Q: What does transition-state theory on optB88-vdW//r2SCAN+rVV10 give for the reaction C4H9S* → C4H8 + SH* at a full inhibitor layer of butanethiol (bound by BuSH → C4H9S* + H*; 2.5 per nm²) on clean TiC(100) (1.21 nm² surface unit cell) (remark: r2SCAN+rVV10 missed its lab check on layers' densities and losses; the loss may only thin the layer)?
A: The log10 of the net turnover frequency in s⁻¹ at 150 °C, neglecting competing reactions is 0.4, the log10 of the net turnover frequency in s⁻¹ at 250 °C, neglecting competing reactions is 3.1, the log10 of the net turnover frequency in s⁻¹ at 350 °C, neglecting competing reactions is 4.9 and the log10 of the net turnover frequency in s⁻¹ at 450 °C, neglecting competing reactions is 6.3.

Q: What does transition-state theory on rev-vdW-DF2//r2SCAN+rVV10 give for the reaction [C4H9O3P]H* + HfI4 → [C4H9O3P]HfI3* + HI at a full inhibitor layer of butylphosphonic acid (bound by BuPO3H2 → PC4H10O3* + ½ H2; 5.4 per nm²) on bare Cu(111) (1.48 nm² cell, gas at 10 Pa) (remark: not checked against measurements; from a constrained structure, not a true saddle; the final products' energy is unknown; with estimated vibrations)?
A: The log10 of the net turnover frequency in s⁻¹ at 150 °C, neglecting competing reactions is -44.3, the log10 of the net turnover frequency in s⁻¹ at 250 °C, neglecting competing reactions is -36.1 and the log10 of the net turnover frequency in s⁻¹ at 350 °C, neglecting competing reactions is -30.5.

Q: What does transition-state theory on optB88-vdW//r2SCAN+rVV10 give for the reaction O-H* + Hf(NMe2)4 → O-Hf(NMe2)3* + HNMe2 (Hf(NMe2)4 = tetrakis(dimethylamido)hafnium) at a full inhibitor layer of 1-octanethiol (bound by OctSH + OH* → C8H17S* + H2O; 4.2 per nm²) on OH-terminated amorphous HfO₂ (6.7 OH nm⁻²) (1.19 nm² supercell, gas pressure 10 Pa) (remark: not checked against measurements; from a constrained structure, not a true saddle; one patch of a glass that a learned potential made; the final products' energy is unknown; with estimated vibrations)?
A: The log10 of the net turnover frequency in s⁻¹ at 150 °C, neglecting competing reactions is -60.5, the log10 of the net turnover frequency in s⁻¹ at 250 °C, neglecting competing reactions is -49.9 and the log10 of the net turnover frequency in s⁻¹ at 350 °C, neglecting competing reactions is -42.8.

Q: What does transition-state theory on rev-vdW-DF2//r2SCAN+rVV10 give for the reaction Ru(chd)(CO)2* + H2 → Ru(chd)(CO)(H2)* + CO on β-Si3N4(0001) with 6.0 OH and 6.0 NH per nm², carrying the product of Ru(chd)(CO)3 → Ru(chd)(CO)2* + CO (1.50 nm² supercell, gas pressure 10 Pa) (remark: not checked against measurements; the reference surface relaxed to a lower form; the slab has a lower form; with estimated vibrations)?
A: The log10 of the net turnover frequency in s⁻¹ at 150 °C, neglecting competing reactions is -16.9, the log10 of the net turnover frequency in s⁻¹ at 250 °C, neglecting competing reactions is -13.1, the log10 of the net turnover frequency in s⁻¹ at 350 °C, neglecting competing reactions is -10.5 and the log10 of the net turnover frequency in s⁻¹ at 450 °C, neglecting competing reactions is -8.6.

Task: estimate the transition-state theory on HSE06-D3(BJ)//r2SCAN+rVV10 result for the reaction Ru(tmm)(CO)3 → Ru(tmm)(CO)2* + CO (Ru(tmm)(CO)3 = tricarbonyl(trimethylenemethane)ruthenium) at a full inhibitor layer of bis(dimethylamino)dimethylsilane (bound by SiMe2(NMe2)2 + H* → SiC4H12N* + C2H7N; 0.7 per nm²) on methylated amorphous SiO₂ with 2.8 Si-CH₃/nm² and 1.4 OH/nm² (model of SiOCH) (1.45 nm² supercell, gas pressure 10 Pa) (remark: not checked against measurements; a spectator ligand has slipped on or left its metal; from a constrained structure, not a true saddle; one patch of a glass that a learned potential made; the constraint may raise the top; the slab may have a lower form; the true top may be higher; with estimated vibrations).
Answer: log10 of the net turnover frequency in s⁻¹ at 150 °C, neglecting competing reactions -23.5, log10 of the net turnover frequency in s⁻¹ at 250 °C, neglecting competing reactions -19.1 and log10 of the net turnover frequency in s⁻¹ at 350 °C, neglecting competing reactions -16.1

Q: What does transition-state theory on optB88-vdW//r2SCAN+rVV10 give for the reaction [C5H14NSi]* + HfCl4 → Cl* + [C5H14NSi]HfCl3* at a full inhibitor layer of (dimethylamino)trimethylsilane (bound by SiMe3(NMe2) → SiC5H14N* + ½ H2; 2.2 per nm²) on Ru(101̄0) (clean surface) (0.92 nm² supercell, gas pressure 10 Pa) (remark: not checked against measurements; a product has no bond to the surface, and might desorb; from a constrained structure, not a true saddle; its electronic state is in doubt; r2SCAN+rVV10's magnetism here may be an artefact; the product can fall back, so it assumes a further step that takes 1 s; with estimated vibrations)?
A: The log10 of the net turnover frequency in s⁻¹ at 150 °C, neglecting competing reactions is -7.8, the log10 of the net turnover frequency in s⁻¹ at 250 °C, neglecting competing reactions is -8.8 and the log10 of the net turnover frequency in s⁻¹ at 350 °C, neglecting competing reactions is -9.5.

Task: estimate the transition-state theory on ωB97M-V//r2SCAN+rVV10 result for the reaction PH2(tBu) → PH(tBu)* + H* (PH2(tBu) = (tert-butyl)phosphine) on H/Si₀.₅Ge₀.₅(100)-(2×1) (two H per dimer, one on each atom) (1.22 nm² supercell, gas pressure 10 Pa) (remark: r2SCAN+rVV10 missed its lab check on sticking probabilities; one random arrangement of the alloy; the product can fall back, so it assumes a further step that takes 1 s).
Answer: log10 of the net turnover frequency in s⁻¹ at 150 °C, neglecting competing reactions -9.4, log10 of the net turnover frequency in s⁻¹ at 250 °C, neglecting competing reactions -8.8, log10 of the net turnover frequency in s⁻¹ at 350 °C, neglecting competing reactions -9.4 and log10 of the net turnover frequency in s⁻¹ at 450 °C, neglecting competing reactions -9.9

Task: estimate the transition-state theory on optB88-vdW//r2SCAN+rVV10 result for the reaction [C5H8N]* + Ru(EtCp)2 → EtCp* + [C5H8N]Ru(EtCp)* (Ru(EtCp)2 = bis(ethylcyclopentadienyl)ruthenium) at a full inhibitor layer of pentanenitrile (bound by BuCN → C5H8N* + ½ H2; 2.8 per nm²), less one molecule per cell, on bare TiN(100) (1.78 nm² cell, gas at 10 Pa) (remark: not checked against measurements; from a constrained structure, not a true saddle; its electronic state is in doubt; the constraint may raise the top; with estimated vibrations).
Answer: log10 of the net turnover frequency in s⁻¹ at 150 °C, neglecting competing reactions -21.1, log10 of the net turnover frequency in s⁻¹ at 250 °C, neglecting competing reactions -14.7 and log10 of the net turnover frequency in s⁻¹ at 350 °C, neglecting competing reactions -12.3

Task: estimate the transition-state theory on rev-vdW-DF2//r2SCAN+rVV10 result for the reaction SiCl4 → SiCl3* + Cl* on bare Ge(100), with buckled dimers (p(2×2)) (1.28 nm² cell, gas at 10 Pa) (remark: this method missed its lab check on sticking probabilities; a lower path may exist).
Answer: log10 of the net turnover frequency in s⁻¹ at 150 °C, neglecting competing reactions -1.3, log10 of the net turnover frequency in s⁻¹ at 250 °C, neglecting competing reactions -1.0 and log10 of the net turnover frequency in s⁻¹ at 350 °C, neglecting competing reactions -1.1

Q: What does transition-state theory on optB88-vdW//r2SCAN+rVV10 give for the reaction [C4H9S]* + Zr(NMe2)4 → NMe2* + [C4H9S]Zr(NMe2)3 (Zr(NMe2)4 = tetrakis(dimethylamido)zirconium) at a full inhibitor layer of butanethiol (bound by BuSH → C4H9S* + ½ H2; 6.1 per nm²), less one molecule per cell, on W(110) (clean surface) (1.48 nm² supercell, gas pressure 10 Pa) (remark: not checked against measurements; from a constrained structure, not a true saddle; the final products' energy is unknown; the reference layer relaxed to a lower form; with estimated vibrations)?
A: The log10 of the net turnover frequency in s⁻¹ at 150 °C, neglecting competing reactions is -62.1, the log10 of the net turnover frequency in s⁻¹ at 250 °C, neglecting competing reactions is -51.6 and the log10 of the net turnover frequency in s⁻¹ at 350 °C, neglecting competing reactions is -44.4.

Task: estimate the transition-state theory on optB88-vdW//r2SCAN+rVV10 result for the reaction Ru(dmbd)(CO)3 → RuC9H10O3* (in which its C bonds to the surface's O; Ru(dmbd)(CO)3 = tricarbonyl(2,3-dimethylbutadiene)ruthenium) on Al₂O₃ (amorphous, bare surface) (1.11 nm² supercell, gas pressure 10 Pa) (remark: r2SCAN+rVV10 missed its lab check on sticking probabilities; one patch of a glass that a learned potential made; the product can fall back, so it assumes a further step that takes 1 s).
Answer: log10 of the net turnover frequency in s⁻¹ at 150 °C, neglecting competing reactions -3.0, log10 of the net turnover frequency in s⁻¹ at 250 °C, neglecting competing reactions -5.4, log10 of the net turnover frequency in s⁻¹ at 350 °C, neglecting competing reactions -7.1 and log10 of the net turnover frequency in s⁻¹ at 450 °C, neglecting competing reactions -8.3

Q: What does transition-state theory on r2SCAN+rVV10 give for the reaction C4H12NOSi* + H2 → C4H13NOSi + H* at a full inhibitor layer of bis(dimethylamino)dimethylsilane (bound by SiMe2(NMe2)2 + H* → SiC4H12N* + C2H7N; 2.0 per nm²) on amorphous MoO₃ with 4.1 × 10¹⁴ OH/cm² (model of Mo native oxide) (1.46 nm² supercell, gas pressure 10 Pa) (remark: this method missed its lab check on layers' densities and losses; one patch of a glass that a learned potential made; with estimated vibrations)?
A: The log10 of the net turnover frequency in s⁻¹ at 150 °C, neglecting competing reactions is -18.8, the log10 of the net turnover frequency in s⁻¹ at 250 °C, neglecting competing reactions is -14.4, the log10 of the net turnover frequency in s⁻¹ at 350 °C, neglecting competing reactions is -11.5 and the log10 of the net turnover frequency in s⁻¹ at 450 °C, neglecting competing reactions is -9.3.